Computed values

An O atom (bonded to 4 Zn; to 5 Zn without the defect; 3.37 Å from the defect) at interstitial H (charge +1; as a hydroxyl; nearest metals Ga at 2.4 Å, Zn at 2.4 Å, Zn at 2.5 Å, Ga at 2.6 Å and Zn at 2.7 Å) in gallium zinc oxide (amorphous, 1 Ga per 5 Zn) was studied in r2SCAN (remark: such values missed their lab check; a learned potential made the glass), where its C_Q (e²qQ/h) of ¹⁷O equals -2.43 MHz and its η (EFG) equals 0.58. Within DD-PBE0 on HSE06 geometries, a defect pair of a N dopant on an O site and the Al vacancy in θ-Al$_2$O$_3$ [C2/m, No. 12] (charge -2, spin 1, on the Al site with 4 O at a mean 1.77 Å and the O site with 3 Al at a mean 1.83 Å, about Cs symmetry, nucleus: N with 2 Al at 1.93 Å, part of the defect and with the most spin) is found to have a ¹⁴N isotropic hyperfine coupling constant of 28.6 MHz, a ¹⁴N anisotropic hyperfine constant b (A∥ = a + 2b) of -21.4 MHz, a ¹⁴N nuclear quadrupole coupling constant of -6.43 MHz and a N↑ − N↓ in the atom's Voronoi cell of 1.774 electrons. Within RPBE//rev-vdW-DF2, the reaction Si2H6* → 2 SiH3* on Si-terminated tetragonal MoSi2(112) precovered with 3.6 (Cp) per nm² (surface cell area 1.65 nm²) (remark: the barrier may be too high, as the path starts above the reactants' lowest state; the layer rearranges into a higher form than its reference, and a lower one may exist; the search may have missed a lower arrangement of the layer; the reactant is unbound in this method, so this means little) is found to have an E$_a$ from the adsorbed reactant of 2.52 eV. the first intermediate (IM1) of the aqueous Hf(OH)F$_2$-OHf(OH)$_3$ + H$_3$PO$_4$ reaction (Hf–O cleavage, HfO$_2$ cluster model) (3 further explicit waters, etchant at 1 mol/L, a path on which the metal first binds the new group; at this point: with the bond whole and a new group other than water on the metal) was studied in B3LYP-D4/C-PCM, where its Hf–O_LG distance (LG: leaving group) equals 2.162 Å. A Ge dopant on an In site in indium aluminum arsenide InAl$_3$As$_4$ [P-43m, No. 215] (ordered compound, μ$_i$ set to the pure elements) was studied in HSE06 (remark: not converged with the cell's size; a lower state may be missing; not checked against measurements), where its defect formation energy at the valence band maximum (q = 0) equals 1.59 eV. A Lu self-interstitial in lutetium silicide LuSi [Cmcm, No. 63] was studied in RPBE (remark: not checked against measurements; its lowest form is Lu on Si's site plus Si interstitial), where its pairing energy (Lu on Si's site and Si interstitial, energy released on pairing) equals 1.32 eV. A defect pair of a Ge dopant on a Zr site and a Si dopant on a Zr site in monoclinic ZrO$_2$ [P2$_1$/c, No. 14] (charge +1, spin 1/2, about C1 symmetry, nucleus: Ge with 5 O at 1.80 to 1.93 Å, part of the defect, 4.77 Å from the atom with the most spin) was studied in HSE06 (remark: the isotropic part lacks core polarization), where its smallest-magnitude principal value of the ⁷³Ge hyperfine tensor equals 0.03 MHz, its principal HFCC A(⁷³Ge), intermediate in magnitude equals 0.14 MHz and its principal ⁷³Ge HFCC of greatest magnitude equals 0.15 MHz. C_O-F complex near the a-HfO$_2$/a-InGaZnO$_4$ interface (0.9 Å deep in a-InGaZnO$_4$, measured from interface 1) was studied in TASK (remark: one site in one model; one charge is only metastable; the glass itself may hold the carrier; includes a wider rearrangement of the stack; an unsure charge correction; the same calculation in HSE06 missed its lab check), where its defect level (+3/+2) above E$_V$ of a-InGaZnO$_4$ equals 3.24 eV and its defect level (+3/+1) above E$_V$ of a-InGaZnO$_4$ equals 2.97 eV. The band of the O-H stretch of weakly hydrogen-bonded OH bonded to Si (2 modes per cell) at the reacting site before the step O-MoCl4* + BEt3 → O-MoEtCl3* + BEt2Cl (earlier: MoCl5 binds at O-H and loses Cl as HCl) on α-cristobalite SiO$_2$(101) with a single-silanol density of 4.9 nm⁻² (cell area 1.6 nm²) was studied in r2SCAN+rVV10 (remark: not checked against measurements), where its IR band intensity per simulation cell (electric field along the surface normal) equals 160 km/mol. Within r2SCAN, an O atom (bonded to 2 In and 1 Zn; 3.56 Å from the defect) at an O vacancy (charge 0; the missing O was bonded to 3 In; nearest metals In at 2.1 Å, In at 2.2 Å, In at 2.8 Å, In at 3.6 Å and In at 3.6 Å) in amorphous In-Ga-Zn oxide (In:Ga:Zn = 10:1:1) (remark: such values missed their lab check; a learned potential made the glass; it may ionize in a larger cell; includes a lasting rearrangement of the glass) is found to have a C_Q (e²qQ/h) of ¹⁷O of 4.78 MHz and a η (EFG) of 0.67. Within PBE0-D3(BJ)/SMD//B3LYP-D4 with no outer waters, the aqueous conversion of [Fe(C6H19N4)(OH)(H2O)2]³⁺ (distorted octahedral, sextet, ligand bound by 3 amine N, protonated at amine N) to [Fe(C6H20N4)(OH)2(H2O)]³⁺ (square pyramidal, sextet, ligand bound by 2 amine N, protonated at amine N ×2) (balanced by liquid water; ligand, in any protonation state: triethylenetetramine) (remark: not checked against measurements) is found to have a standard Gibbs free energy change at 25 °C of 17.2 kJ mol⁻¹. Within rev-vdW-DF2, atomic F on the Co/Si-terminated CoSi(100) surface (1.3 F atoms/nm², most stable site) (remark: this method missed its lab check on pure metals; the clean slab may be magnetic) is found to have an E$_{ads}$ (F, ref. HF − ½ H$_2$ gas), negative if exothermic of -1.17 eV. Within harmonic transition-state theory on optB88-vdW//rev-vdW-DF2, surface decomposition of AlH$_2$(acac)* to AlH(acac)* + H* on Co(0001) (acac: acetylacetonate) (remark: the same calculation in rev-vdW-DF2 missed its lab check on barriers) is found to have a log10 of the reverse rate constant in s⁻¹ at 300 °C, per site at unit coverages of 3.9 and a common logarithm of the reaction probability per molecule striking the surface from the gas at 300 °C of 0.0. Within r2SCAN+rVV10, a C atom (in C8H18N2Ni; bonded to H, N and 2 C; one of 2 alike) of the adsorbed product of the step Si-H* + Ni(iPr-amd)2 → Si-Ni(iPr-amd)* + HiPr-amd (iPr-amd = N,N'-diisopropylacetamidinato) on Si(100)-(2×1):H with H–Si–Si–H dimers (adsorbed at an areal density of 0.85/nm²) (remark: the product may have lower forms) is found to have a length of the C–H bond of 1.10 Å, a length of the C–N bond of 1.45 Å, a length of the shortest carbon–carbon bond of 1.52 Å, a max. C-C bond distance of 1.53 Å and a vertical offset Δz from the highest non-H atom of the pre-adsorption surface of 3.3 Å. Within HSE06, V_Si near the interface of SiO$_2$ on strain-relaxed Si$_{0.5}$Ge$_{0.5}$(001) (depth in Si$_{0.5}$Ge$_{0.5}$ = 4.9 Å relative to interface 2, first-shell neighbours 2×Ge, 2×Si) (remark: one site in one model; shallow levels aren't counted; the defect moves or rebonds away from this site; its rebonding leaves an atom further out short of a bond) is found to have a lowest-energy charge state with the Fermi level at the Si$_{0.5}$Ge$_{0.5}$ valence band edge of 0.00 e and a lowest-energy charge state with the Fermi level at the Si$_{0.5}$Ge$_{0.5}$ CBM of -2 e. Within LC-ωPBE-D3(BJ)/SMD//B3LYP-D4, the aqueous cleavage of the Ge-O bond of Ge(OH)3-OSiH3 (a cluster model of SiGe's oxide) by acid hydrolysis with H3O⁺ (no further explicit waters, etchant at 1 mol/L, associative path) (remark: this method missed its lab check; with so few waters the separated reactants lie too high, so the etchant seems too reactive) is found to have a ΔG$_{RC}$ relative to isolated reactants (T = 25 °C) of -5.0 kJ mol⁻¹, an activation free energy ΔG‡ from the isolated reactants to TS1 at 25 °C (H transfer with formation of the Ge-O bond) of 55.6 kJ mol⁻¹, a relative Gibbs energy of the intermediate adduct (25 °C, separated reactants taken as zero) of 15.0 kJ mol⁻¹ and a ΔG of the product complex vs. separated reactants (25 °C) of 16.6 kJ mol⁻¹. Within ωB97X-D3(BJ), the gas-phase protolysis Nb((CH3)3CN)(N(CH3)2)3 + CH3CH(CH3)OH → Nb(CH3CH(CH3)O)((CH3)3CN)(N(CH3)2)2 + HN(CH3)2 is found to have a newly formed Nb–O bond distance in product 1 of 1.92 Å, a MBO(Nb–O) for the new bond in the first product of 0.87, a partial atomic charge (Hirshfeld) on Nb in product 1 of 0.80 e, a H–N internuclear separation for the new bond in the second-listed product of 1.01 Å and a MBO of the newly formed H–N bond in product 2 of 0.98. Within HSE06-D3(BJ)//r2SCAN+rVV10, the etch step (*Ge)SiH2F + HCl(g) → *GeH + SiH2ClF(g) (HCl breaking the last Si-Ge back bond) on H/Ge(111) at a coverage of one H on every top-layer Ge atom (1.25 nm² surface cell) (remark: r2SCAN+rVV10 missed its lab check on barriers) is found to have an E$_{act}$ (adsorbed reactants → TS) of 1.25 eV, a TS energy relative to isolated reactants of 1.00 eV, a reverse barrier height measured from the adsorbed product state of 1.78 eV and an effective barrier (largest energy rise from an earlier to a later state along the pathway, including desorption) of 1.25 eV. Within rev-vdW-DF2, CH3OH adsorbed on Ir(111) precovered with 2.9 PF3 per nm² (1.03 nm² cell) (remark: this method missed its lab check on clean surfaces) is found to have an adsorption energy E$_{ads}$ (negative = bound) of -0.76 eV and an adsorption energy penalty vs. the clean surface (positive = weaker binding) of -0.05 eV. Within RPBE on rescaled rev-vdW-DF2 geometries, P out-diffusion at the Mo(110) surface (1.8 P/nm², subsurface (≤ 2.15 Å deep) → surface, most stable site of each) (remark: not checked against measurements; metastable, as a structure with a displaced host atom lies over 1 eV lower; the saddle leads to a state with a displaced host atom; not the effective barrier, as the route passes a lower minimum that would trap the atom) is found to have a transition-state energy relative to the initial state, excluding zero-point energy of 0.00 eV. the reaction Cu(dmap)* → Cu* + dmap* on Al/Cu-terminated θ-CuAl2(101) (dmap: 1-dimethylamino-2-propoxide) was studied in r2SCAN+rVV10//rev-vdW-DF2 (remark: this method puts whole depositions too far uphill), where its reaction energy with each species adsorbed separately equals -0.01 eV. Within r2SCAN, the scandium nitride ScN [Fm-3m, No. 225] (stretched along [110], otherwise unconstrained) (remark: past the first instability in r2SCAN) is found to have a volume strain ε$_V$ in tension at ε = 22.5% of 16.7 %, a volume strain ε$_V$ in tension at ε = 25% of 19.0 %, a volume strain ε$_V$ in tension at ε = 27.5% of 21.3 %, a volume strain ε$_V$ in tension at ε = 30% of 23.7 %, a volume strain ε$_V$ in tension at ε = 32.5% of 26.2 % and a volume strain ε$_V$ in tension at ε = 35% of 28.6 %. Within CCSD(T)//ωB97X-D3(BJ), the gas-phase conversion of Ru(NH$_2$)$_2$Cl$_2$ to Ru(NH$_2$)$_3$Cl via protonolysis by NH$_3$ with release of HCl (remark: the same calculation in ωB97M-V missed its lab check on transition metals' reaction enthalpies) is found to have an enthalpy of reaction at 298 K of 45.7 kJ mol⁻¹. Hf$_{0.5}$Zr$_{0.5}$O$_2$:Gd,Ti (P21/c monoclinic), Gd on 6.25% and Ti on 3.12% of cation sites, compensating vacancies on 1.56% of O sites (cell and ions relaxed to zero stress, single Zr$_{15}$Hf$_{14}$Gd$_2$TiO$_{63}$ SQS cell) was studied in r2SCAN+rVV10, where its Born effective charge Z* of Gd (average) equals 4.01 e, its Born effective charge Z* of Hf (average) equals 5.16 e, its Born effective charge Z* of Zr (average) equals 5.26 e, its Born effective charge Z* of Ti (average) equals 4.68 e and its Born effective charge Z* of O (average) equals -2.60 e.